Simulation summary

compound, space group, case, theory, remark, mean phonon-defect scattering rate at 2 THz (mass perturbation only) [ns⁻¹], mean phonon-defect scattering rate at 3 THz (mass perturbation only) [ns⁻¹], mean phonon-defect scattering rate at 4 THz (mass perturbation only) [ns⁻¹], mean phonon-defect scattering rate at 6 THz (mass perturbation only) [ns⁻¹], mean phonon-defect scattering rate at 8 THz (mass perturbation only) [ns⁻¹], mean phonon-defect scattering rate at 12 THz (mass perturbation only) [ns⁻¹]
4H-SiC, P63mc, "K on Si's site, 4H polytype, quasi-cubic (k) Si site, charge +1, 2 unpaired electrons, no free-carrier scattering, 1e20 defects/cm³", HSE06 (partly with r2SCAN force constants) + T-matrix and Boltzmann transport, "the same calculation in r2SCAN missed its lab check on dopants that give free carriers; leaves out scattering by the defect's spin or reorientation; from a small supercell, whose images affect the defect strongly", 0.011, 0.062, 0.22, 1.7, 14, 17